Relaxed structures from a DFT study of randomly placed Si atoms on Al sites in CuAl2 (I4/mcm); 11.9 per 100 lattice sites, or 18% of the Al sites

They can include metastable forms, forms that only their symmetry keeps from distorting, and reference structures, such as a clean host or a free molecule. Many lattices were held, and may come from another functional. Learned potentials proposed many of the starting structures, and made any amorphous part.

A periodic cell (115 Al, 70 Cu and 25 Si atoms), relaxed in PBEsol with the lattice free:
210
Lattice="-11.8944 -5.9649 4.8748 -5.9026 11.8697 -4.8388 -2.9547 -8.8963 -12.0788" pbc="T T T"
Cu -8.923 3.007 -15.709
Al -9.735 0.858 -14.491
Si -7.926 -0.972 -14.438
Cu -8.863 -2.976 -13.289
Cu -11.838 -0.011 -13.28
Cu -8.897 3.001 -13.288
Si -3.846 -6.853 -12.155
Si -13.853 -5.007 -12.071
Al -10.861 -3.951 -12.108
Al -4.976 -3.894 -12.076
Al -18.647 -2.089 -12.061
Al -12.76 -2.068 -12.102
Al -6.859 -1.999 -12.092
Si -15.728 -0.985 -12.056
Al -13.915 0.835 -12.076
Al -7.971 0.941 -12.056
Al -10.901 1.978 -12.059
Al -7.912 -5.003 -12.048
Si -16.857 -3.922 -12.032
Al -9.84 -0.981 -12.049
Cu -8.856 -8.967 -10.867
Cu -5.833 -6.06 -10.878
Cu -11.897 -5.927 -10.859
Cu -14.806 -3.018 -10.87
Cu -8.89 -2.984 -10.855
Cu -5.891 0.03 -10.883
Cu -8.863 3.03 -10.893
Cu -17.886 -5.906 -10.836
Cu -11.856 -0.076 -10.841
Si -12.827 -9.858 -9.676
Al -11 -8.046 -9.672
Al -7.945 -6.927 -9.688
Al -15.854 -4.974 -9.656
Al -9.829 -5.042 -9.651
Al -3.868 -5 -9.659
Al -6.833 -3.939 -9.653
Si -10.914 -2.064 -9.679
Al -16.794 -2.011 -9.659
Al -4.956 -2.006 -9.677
Al -7.905 -0.932 -9.691
Al -9.822 0.97 -9.68
Al -12.796 1.97 -9.659
Al -10.895 3.897 -9.671
Al -9.823 -10.962 -9.618
Al -6.838 -9.829 -9.608
Si -5.001 -8.005 -9.564
Al -16.814 -7.943 -9.624
Al -13.936 -6.862 -9.625
Al -18.762 -3.877 -9.64
Al -12.754 -3.887 -9.633
Al -19.744 -0.993 -9.629
Al -13.887 -0.983 -9.608
Al -15.768 0.928 -9.62
Al -6.883 2.001 -9.639
Al -7.894 4.961 -9.628
Cu -5.908 -5.999 -8.457
Cu -8.919 -2.931 -8.462
Cu -5.878 5.937 -8.455
Cu -11.859 -11.832 -8.41
Cu -14.785 -8.945 -8.413
Cu -8.948 -8.947 -8.443
Cu -11.913 -5.977 -8.434
Cu -17.835 -5.93 -8.421
Cu -14.82 -3.049 -8.416
Cu -17.796 -0.05 -8.402
Cu -11.789 -0.091 -8.434
Cu -5.923 0.013 -8.433
Cu -14.816 2.942 -8.44
Cu -8.868 2.957 -8.438
Si -13.896 -5.022 -7.26
Al -7.959 -4.983 -7.256
Al -10.925 -3.947 -7.263
Si -9.813 -0.95 -7.277
Al -10.909 2.004 -7.251
Si -4.976 2.014 -7.302
Al -7.909 6.888 -7.252
Al -13.947 -11.01 -7.237
Si -10.919 -9.851 -7.18
Al -12.734 -8.07 -7.191
Al -6.925 -8.007 -7.219
Al -9.869 -6.884 -7.239
Si -3.946 -6.867 -7.229
Al -15.719 -6.834 -7.205
Al -2.083 -5.059 -7.222
Al -4.996 -3.916 -7.241
Al -16.942 -3.848 -7.196
Si -18.737 -2.033 -7.203
Al -12.829 -2.043 -7.2
Al -6.857 -2.025 -7.231
Al -15.723 -0.969 -7.232
Al -3.892 -0.961 -7.235
Al -13.822 0.926 -7.233
Al -8.021 0.879 -7.232
Al -16.83 1.993 -7.225
Al -12.81 3.889 -7.246
Al -6.781 3.851 -7.242
Al -9.819 4.977 -7.214
Cu -11.842 -11.871 -6.029
Cu -8.952 -8.96 -6.034
Cu -14.823 -8.935 -6.007
Cu -5.936 -5.962 -6.039
Cu -11.941 -5.908 -6.017
Cu -14.785 -3.03 -5.988
Cu -2.927 -3.011 -6.024
Cu -8.982 -2.915 -6.045
Cu -11.802 -0.094 -6.009
Cu -17.789 -0.029 -5.996
Cu -5.934 0.049 -6.035
Cu -14.812 2.92 -5.999
Cu -8.873 2.961 -6.013
Cu -11.839 5.9 -6.017
Cu -5.896 5.939 -6.013
Cu -8.89 8.929 -6.035
Al -2.036 -0.928 -4.853
Al -10.947 -7.957 -4.786
Al -13.919 -6.921 -4.774
Al -7.969 -6.923 -4.825
Al -9.823 -5.025 -4.834
Al -3.918 -5.027 -4.804
Si -12.762 -3.905 -4.791
Al -6.91 -3.91 -4.835
Al -16.852 -2.061 -4.784
Si -10.982 -2.13 -4.77
Al -4.995 -2.013 -4.835
Si -13.891 -0.947 -4.844
Al -7.922 -0.948 -4.828
Al -15.675 0.85 -4.793
Al -9.807 0.928 -4.809
Al -3.923 0.948 -4.834
Si -18.736 1.96 -4.778
Al -12.697 2.086 -4.811
Al -6.781 2.123 -4.819
Al -16.932 3.795 -4.814
Si -10.87 3.912 -4.812
Si -4.947 3.973 -4.829
Al -13.917 4.993 -4.82
Al -7.908 4.993 -4.803
Al -9.803 6.877 -4.828
Al -6.793 8.04 -4.844
Al -12.844 -9.897 -4.741
Al -15.823 -4.996 -4.742
Cu -14.856 -8.952 -3.56
Cu -5.947 -5.958 -3.61
Cu -11.879 -5.893 -3.611
Cu -14.793 -2.956 -3.599
Cu -2.95 -2.98 -3.631
Cu -8.967 -2.942 -3.629
Cu -11.863 -0.068 -3.63
Cu -5.958 0.071 -3.601
Cu -14.828 2.942 -3.595
Cu -8.844 2.955 -3.594
Cu -3.002 2.981 -3.637
Cu -11.861 5.898 -3.618
Cu -5.895 5.946 -3.6
Cu -8.864 8.947 -3.633
Al -6.864 -2.044 -2.45
Al -2.017 0.948 -2.455
Al -12.826 -7.97 -2.409
Al -9.861 -6.909 -2.371
Al -13.892 -5.001 -2.401
Al -7.963 -4.983 -2.4
Al -4.979 -3.941 -2.423
Al -12.841 -2.013 -2.359
Al -0.973 -1.994 -2.39
Al -3.93 -0.953 -2.421
Al -9.775 -0.879 -2.389
Si -7.955 0.929 -2.392
Al -13.85 0.986 -2.353
Al -16.836 1.987 -2.381
Al -10.951 2.026 -2.412
Al -5.03 2.093 -2.357
Al -12.868 3.929 -2.362
Si -6.855 3.939 -2.369
Al -9.891 4.947 -2.397
Al -15.801 4.979 -2.409
Al -3.852 4.984 -2.409
Al -13.867 6.907 -2.411
Al -7.98 6.869 -2.438
Al -10.873 7.91 -2.422
Al -10.934 -3.909 -2.345
Al -15.754 -0.924 -2.324
Cu -11.885 -5.968 -1.181
Cu -14.917 -2.993 -1.18
Cu -8.877 -2.951 -1.193
Cu -11.849 0.005 -1.188
Cu -5.921 -0.01 -1.193
Cu -8.888 2.943 -1.206
Cu -2.935 2.924 -1.197
Cu -11.899 5.913 -1.171
Cu -14.869 3.017 -1.138
Al -9.863 -4.982 0.031
Al -12.836 -3.918 0.033
Al -6.813 -3.869 0.016
Si -4.993 -2.061 0.011
Al -10.912 -2.018 0.028
Al -13.873 -0.949 0.041
Al -7.951 -0.945 0.009
Al -2.148 -0.833 0.006
Al -9.848 0.924 0.027
Si -3.985 0.973 -0.033
Al -6.91 1.981 0.038
Al -12.758 2.076 0.047
Si -16.915 3.932 -0.008
Al -15.758 0.938 0.075
Cu -11.903 -5.976 1.229
Cu -8.892 -2.943 1.243
Cu -11.849 -0.004 1.247
Al -10.917 -3.96 2.434
Al -12.84 -2.048 2.423
Cu -11.904 -5.945 3.687

A periodic cell (115 Al, 70 Cu and 25 Si atoms), relaxed in PBEsol with the lattice free:
210
Lattice="-2.9644 -2.9683 -12.1607 -2.9467 -14.8188 2.4216 -14.7893 2.975 2.4225" pbc="T T T"
Cu -5.89 -5.901 -10.957
Cu -8.913 -2.922 -10.967
Cu -2.946 -2.914 -10.961
Al -6.845 -9.851 -9.782
Al -4.931 -7.923 -9.754
Si -10.867 -1.985 -9.791
Al -6.775 -15.65 -9.741
Al -7.908 -12.786 -9.746
Al -9.818 -10.919 -9.747
Si -10.84 -7.899 -9.7
Al -7.897 -6.87 -9.739
Al -9.807 -4.952 -9.727
Al -3.912 -4.935 -9.735
Al -6.884 -3.911 -9.72
Al -12.7 -3.837 -9.731
Al -4.958 -1.977 -9.733
Al -13.925 -0.867 -9.734
Cu -8.88 -14.814 -8.536
Cu -5.856 -11.862 -8.533
Cu -11.9 -11.849 -8.528
Cu -14.81 -8.927 -8.51
Cu -8.873 -8.889 -8.542
Cu -17.687 -5.973 -8.512
Cu -11.857 -5.911 -8.53
Cu -5.9 -5.922 -8.499
Cu -14.743 -2.951 -8.5
Cu -8.932 -2.862 -8.519
Cu -2.993 -2.94 -8.498
Si -5.048 -9.797 -7.527
Al -12.767 -13.892 -7.354
Al -10.841 -15.785 -7.349
Si -18.675 -13.871 -7.319
Al -6.865 -13.832 -7.271
Al -15.633 -12.759 -7.29
Al -9.856 -12.817 -7.333
Si -19.757 -10.866 -7.294
Al -7.911 -10.915 -7.295
Si -16.796 -9.866 -7.324
Al -10.855 -9.863 -7.278
Al -18.605 -8.019 -7.345
Al -12.755 -7.958 -7.284
Al -6.828 -7.971 -7.332
Si -15.739 -6.902 -7.296
Al -9.841 -6.894 -7.328
Al -3.882 -6.898 -7.251
Al -13.946 -5.079 -7.303
Al -7.968 -4.99 -7.317
Al -16.815 -3.888 -7.292
Al -10.977 -3.853 -7.299
Al -5.042 -3.851 -7.293
Si -12.82 -2.046 -7.272
Si -6.847 -2.045 -7.319
Al -15.757 -0.926 -7.275
Si -9.777 -0.866 -7.264
Si -13.817 -10.907 -7.249
Cu -14.745 -14.915 -6.098
Cu -8.946 -14.805 -6.072
Cu -11.849 -11.916 -6.087
Cu -17.771 -11.847 -6.138
Cu -5.786 -11.72 -6.099
Cu -14.834 -8.906 -6.115
Cu -8.831 -8.879 -6.099
Cu -17.721 -5.988 -6.074
Cu -11.848 -5.924 -6.104
Cu -5.913 -5.94 -6.077
Cu -14.778 -2.979 -6.081
Cu -8.875 -2.918 -6.137
Cu -3 -2.944 -6.077
Cu -11.826 -0.076 -6.111
Al -6.882 -15.716 -4.869
Si -10.973 -13.909 -4.909
Al -16.782 -13.846 -4.892
Al -4.975 -13.849 -4.905
Al -19.756 -12.783 -4.872
Al -13.892 -12.817 -4.854
Al -7.882 -12.767 -4.915
Al -15.764 -10.916 -4.893
Al -9.807 -10.891 -4.899
Al -12.789 -9.88 -4.895
Al -18.596 -9.775 -4.897
Al -10.892 -7.95 -4.886
Si -16.742 -7.942 -4.896
Al -13.835 -6.873 -4.852
Al -7.961 -6.851 -4.864
Al -3.908 -4.95 -4.854
Al -9.857 -4.924 -4.881
Al -12.784 -3.934 -4.882
Al -6.884 -3.925 -4.881
Al -16.79 -1.989 -4.858
Al -10.842 -2.013 -4.861
Al -4.999 -1.965 -4.875
Al -13.843 -0.966 -4.87
Al -7.926 -1.007 -4.86
Al -15.738 0.952 -4.876
Al -6.776 -9.713 -4.847
Si -4.973 -7.875 -4.813
Al -15.763 -4.962 -4.822
Si -3.861 -11.011 -4.698
Cu -8.984 -14.761 -3.677
Cu -11.782 -11.945 -3.671
Cu -17.751 -11.824 -3.677
Cu -5.923 -11.816 -3.664
Cu -14.821 -8.908 -3.683
Cu -8.871 -8.908 -3.656
Cu -2.989 -8.932 -3.685
Cu -17.913 -6.076 -3.665
Cu -11.83 -5.91 -3.654
Cu -5.901 -5.916 -3.64
Cu -8.867 -2.959 -3.634
Cu -3.007 -2.957 -3.632
Cu -14.75 -2.941 -3.632
Cu -11.844 -0.059 -3.64
Al -6.87 -13.871 -2.464
Al -7.993 -10.957 -2.452
Al -13.836 -10.937 -2.456
Al -10.912 -9.835 -2.453
Al -15.752 -6.878 -2.495
Al -9.827 -6.889 -2.47
Al -3.893 -6.919 -2.458
Al -3.923 -0.906 -2.454
Al -4.971 -15.768 -2.438
Al -12.811 -13.906 -2.426
Al -15.748 -12.851 -2.449
Si -9.804 -12.792 -2.436
Al -3.92 -12.818 -2.424
Al -16.838 -9.817 -2.422
Al -4.974 -9.847 -2.403
Al -12.785 -7.928 -2.449
Al -6.881 -7.926 -2.411
Al -13.844 -4.995 -2.425
Al -7.948 -4.994 -2.45
Al -1.996 -4.991 -2.432
Al -16.801 -3.914 -2.446
Si -4.959 -3.933 -2.438
Al -10.941 -3.833 -2.412
Al -6.772 -2.117 -2.428
Si -12.758 -2.016 -2.408
Al -0.948 -2.014 -2.417
Al -15.77 -0.92 -2.434
Al -9.706 -0.871 -2.446
Al -13.857 0.957 -2.436
Cu -8.934 -14.781 -1.229
Cu -11.782 -11.919 -1.247
Cu -5.954 -11.854 -1.22
Cu -17.754 -11.842 -1.243
Cu -14.802 -8.884 -1.246
Cu -8.88 -8.889 -1.211
Cu -2.914 -8.912 -1.225
Cu -11.784 -5.884 -1.218
Cu -5.907 -5.915 -1.22
Cu -14.744 -2.935 -1.231
Cu -8.856 -2.947 -1.207
Cu -2.983 -2.944 -1.226
Cu -11.787 -0.027 -1.234
Cu -5.978 -0.003 -1.22
Al -12.793 -9.881 -0.057
Al -15.729 -4.969 -0.056
Si -9.826 -4.955 -0.056
Si -10.87 -13.84 -0.025
Al -4.938 -13.848 -0.013
Al -13.865 -12.801 -0.01
Al -7.91 -12.812 0.006
Al -15.75 -10.883 -0.023
Al -9.817 -10.873 -0.002
Al -3.925 -10.939 -0.034
Al -6.899 -9.863 0.026
Al -10.907 -7.957 -0.036
Al -4.961 -7.971 -0.016
Al -16.78 -7.941 0.013
Al -13.802 -6.878 -0.031
Al -2.011 -6.863 0.016
Al -8.016 -6.798 -0.024
Al -3.908 -4.957 -0.015
Al -12.784 -3.928 0.042
Al -6.838 -3.933 0.038
Al -0.931 -3.925 -0.006
Al -10.888 -2.006 0.036
Al -4.967 -2.015 0.033
Si -7.916 -1.001 0.008
Al -13.808 -0.945 -0.015
Al -2.088 -0.847 0.003
Al -9.728 0.866 -0.004
Cu -17.746 -11.858 1.197
Cu -11.795 -11.89 1.193
Cu -5.935 -11.878 1.24
Cu -2.89 -8.951 1.187
Cu -14.764 -8.864 1.217
Cu -8.906 -8.865 1.239
Cu -11.781 -5.959 1.228
Cu -5.939 -5.945 1.205
Cu -14.787 -2.979 1.212
Cu -8.847 -2.985 1.215
Cu -11.785 0.039 1.22
Si -6.876 -13.877 2.404
Al -15.731 -12.823 2.387
Al -9.724 -12.7 2.395
Al -13.838 -10.907 2.406
Si -7.896 -10.851 2.435
Al -16.78 -9.859 2.419
Si -10.897 -9.886 2.373
Al -12.672 -8.038 2.404
Si -15.718 -6.877 2.354
Al -13.881 -5.055 2.399
Al -10.89 -3.913 2.381
Al -12.766 -1.981 2.4
Al -13.833 0.953 2.44
Al -9.711 -6.76 2.482
Cu -11.814 -11.86 3.629
Cu -17.726 -11.823 3.647
Cu -14.781 -8.837 3.637

A periodic cell (115 Al, 70 Cu and 25 Si atoms), relaxed in PBEsol with the lattice free:
210
Lattice="11.888 -5.9591 -0.0031 -2.9511 -8.8908 12.0843 -2.9546 -8.9098 -12.0996" pbc="T T T"
Cu 8.925 -14.837 -10.909
Al -0.906 -9.837 -9.754
Al 6.947 -13.879 -9.719
Al 3.914 -12.835 -9.705
Al 2.013 -10.918 -9.668
Cu 3.004 -14.91 -8.49
Cu 5.965 -11.854 -8.494
Cu -0.033 -11.809 -8.464
Cu 2.991 -8.921 -8.481
Cu -2.858 -8.97 -8.445
Al 6.91 -15.742 -7.328
Al -0.865 -13.912 -7.264
Al 4.992 -13.87 -7.323
Al 7.958 -12.871 -7.305
Al 2.057 -12.843 -7.292
Si -2.122 -11.033 -7.271
Al 3.97 -10.95 -7.291
Si 0.959 -9.805 -7.297
Si -0.823 -8.05 -7.283
Al 6.945 -9.894 -7.198
Cu 6.026 -17.758 -6.073
Cu -0.015 -11.791 -6.093
Cu 2.939 -8.925 -6.08
Cu -2.918 -8.835 -6.053
Cu -0.108 -6.02 -6.05
Cu 3.058 -14.868 -6.049
Cu 6.014 -11.935 -6.033
Al 6.93 -19.814 -4.874
Al -0.897 -15.789 -4.87
Si 5.053 -15.761 -4.913
Si 6.802 -14.007 -4.928
Al 1.004 -13.859 -4.882
Al 2.001 -10.885 -4.858
Al 4.999 -9.878 -4.876
Al 2.051 -16.876 -4.803
Al 8.05 -16.858 -4.791
Al -1.957 -12.815 -4.794
Al 3.901 -12.78 -4.827
Si 8.009 -10.935 -4.809
Al -0.972 -9.852 -4.846
Al 0.97 -7.952 -4.812
Al 6.908 -7.927 -4.843
Al 3.916 -6.89 -4.839
Si -2.115 -6.732 -4.753
Al -0.909 -3.894 -4.807
Cu 6.01 -17.732 -3.665
Cu 8.88 -14.752 -3.664
Cu 3.057 -14.855 -3.639
Cu -2.911 -14.848 -3.647
Cu 6.023 -11.965 -3.649
Cu 0.059 -11.856 -3.634
Cu 2.988 -8.902 -3.634
Cu 8.875 -8.932 -3.626
Cu -0.05 -5.974 -3.625
Al 5.029 -19.82 -2.468
Al 2.121 -18.761 -2.469
Al 4.001 -16.871 -2.485
Al -4.963 -15.772 -2.474
Si 1.015 -15.791 -2.489
Al -0.818 -13.971 -2.455
Al 6.818 -9.849 -2.451
Al -1.993 -16.86 -2.406
Si 6.958 -15.826 -2.361
Al 5.118 -14.016 -2.376
Al -3.894 -12.843 -2.42
Al 2.079 -12.843 -2.404
Al 8.01 -12.801 -2.365
Al 3.962 -10.971 -2.444
Al -2.009 -10.925 -2.432
Al 9.89 -10.912 -2.374
Si 0.986 -9.868 -2.432
Al -0.862 -8.058 -2.412
Si 4.987 -8.024 -2.445
Al 10.936 -7.987 -2.411
Si 7.984 -6.913 -2.419
Al 2.075 -6.797 -2.426
Si 3.867 -5.009 -2.413
Al 0.945 -3.918 -2.412
Cu 5.935 -5.914 -1.257
Cu 2.999 -20.793 -1.23
Cu 5.974 -17.827 -1.23
Cu 0.106 -17.745 -1.209
Cu -2.923 -14.852 -1.227
Cu 2.954 -14.91 -1.226
Cu 8.927 -14.862 -1.227
Cu 0.033 -11.885 -1.235
Cu 5.951 -11.912 -1.214
Cu 2.976 -8.903 -1.249
Cu 8.876 -8.901 -1.222
Cu 0.019 -5.957 -1.201
Cu 3.046 -2.989 -1.226
Al -1.911 -18.787 -0.051
Al 3.881 -18.668 -0.053
Si 5.007 -21.75 -0.049
Al 6.832 -19.933 -0.037
Al 0.993 -19.836 0.047
Al -3.86 -16.911 -0.043
Si 2.094 -16.855 -0.033
Al 7.961 -16.87 -0.02
Si -0.96 -15.775 0.007
Al 5.014 -15.801 0.026
Al 0.873 -13.966 0.004
Al 6.906 -13.892 0.044
Al 3.917 -12.856 -0.019
Al -2.028 -12.789 -0.038
Al 2.028 -10.921 -0.041
Al 7.943 -10.922 0.003
Al -0.945 -9.85 0.004
Al 4.992 -9.885 -0.023
Al 0.975 -7.958 0.026
Al 6.894 -7.945 -0.049
Al -2.018 -6.875 0.004
Al 3.953 -6.931 -0.013
Al 9.827 -6.897 0.01
Al 2.046 -5.015 0.021
Al 7.922 -4.976 -0.009
Al -0.957 -3.916 0.016
Al 4.997 -3.948 0.023
Al 0.948 -2.028 -0.03
Cu 3.043 -20.739 1.179
Cu 0.125 -17.77 1.189
Cu 5.925 -17.846 1.197
Cu 2.959 -14.9 1.199
Cu 8.921 -14.858 1.216
Cu -2.953 -14.847 1.171
Cu 0.002 -11.874 1.184
Cu 5.954 -11.861 1.235
Cu 3.005 -8.929 1.201
Cu 8.881 -8.94 1.214
Cu 5.938 -5.977 1.192
Cu 0.004 -5.943 1.225
Cu 2.981 -2.969 1.198
Al -1.933 -16.827 2.329
Al 5.074 -19.851 2.425
Al -4.922 -15.823 2.435
Al 6.89 -15.809 2.401
Al 0.961 -15.743 2.445
Al -0.973 -13.859 2.43
Al 4.982 -13.887 2.42
Al 1.986 -12.87 2.375
Al -3.918 -12.849 2.368
Al 3.882 -10.974 2.398
Al 9.887 -10.954 2.447
Al -2.018 -10.937 2.4
Al 0.981 -9.859 2.42
Si 6.94 -9.886 2.389
Al 5.109 -8.078 2.385
Al -0.937 -7.955 2.438
Al 10.939 -7.968 2.361
Al 2.048 -6.906 2.428
Al 8.002 -6.868 2.41
Al 3.925 -4.99 2.429
Al 0.956 -3.9 2.374
Si 2.067 -18.777 2.455
Al 3.879 -16.942 2.464
Al 7.963 -12.858 2.46
Cu 5.987 -17.787 3.635
Cu -2.946 -14.883 3.631
Cu 8.89 -14.9 3.641
Cu 3.013 -14.849 3.641
Cu -0.003 -11.863 3.63
Cu 5.913 -11.832 3.639
Cu 3.054 -8.954 3.636
Cu 8.944 -8.916 3.626
Cu 0.027 -5.889 3.643
Al 6.89 -19.862 4.795
Si 7.994 -16.914 4.829
Al -0.908 -15.752 4.832
Al 5.102 -15.714 4.827
Al 0.96 -13.881 4.84
Si 6.922 -13.849 4.815
Al -2.095 -12.765 4.835
Si 3.883 -12.845 4.82
Al 2.084 -11.013 4.839
Al 7.981 -10.919 4.82
Al -0.901 -9.814 4.834
Al 0.992 -7.938 4.831
Al -2.012 -6.878 4.833
Al 3.961 -6.897 4.835
Si -0.911 -3.873 4.818
Al 2.07 -16.873 4.868
Si 5.033 -9.819 4.891
Al 6.867 -8.022 4.861
Cu 6.002 -17.836 6.048
Cu 8.887 -14.881 6.019
Cu -0.001 -11.869 6.048
Cu 5.916 -11.893 6.006
Cu 3.011 -8.93 6.048
Cu 0.012 -5.861 6.033
Cu 2.996 -14.82 6.051
Al 6.9 -15.811 7.232
Al -0.988 -13.89 7.212
Al 4.974 -13.878 7.244
Al 7.96 -12.834 7.225
Al 3.947 -10.916 7.23
Al 6.932 -9.884 7.249
Al -0.927 -7.958 7.225
Al 2.032 -12.828 7.26
Al -1.963 -10.901 7.284
Al 0.994 -9.868 7.276
Cu 8.903 -14.843 8.443
Cu 2.982 -14.822 8.49
Cu 0.084 -11.895 8.486
Cu 5.931 -11.924 8.454
Cu 2.992 -8.918 8.499
Al 6.841 -13.975 9.677
Si 3.899 -12.709 9.68
Si 2.136 -10.923 9.683
Al -0.942 -9.835 9.667
Cu 8.898 -14.82 10.864
